DFT results

formula	space group	system	functional	energy per atom referenced to the I4/m structure [meV/atom]
cubic PbTiO3	Pm-3m	started as Pmmm	DFT (PBE)	42.08